Calculations on CuMoHf [P4/nmm, #129] with HSE12 yield a DOS within ~0.2 eV of E$_F$ of 0.323 states/eV per atom. Calculations on ZnCo$_2$V [P4/mmm, #123] (shear strain of +1.5% between the [110] and [001] directions) with HSE06 hybrid DFT yield a DOS within ~0.2 eV of E$_F$ of 0.579 states/eV per atom, a mean Fermi speed of 2.941 10⁵ m/s, a strain energy of 0.671 meV per atom and a shear stress of 1.266 GPa. With AM05, we obtain for CuTiZr$_2$ [P4/mmm, #123] a DOS within ~0.2 eV of E$_F$ of 0.832 states/eV per atom and a mean Fermi speed of 2.901 10⁵ m/s. Calculations on Al$_2$ScSi$_2$ [P$\bar{3}$m1, #164] with r2SCAN-L yield a DOS within ~0.2 eV of E$_F$ of 0.368 states/eV per atom.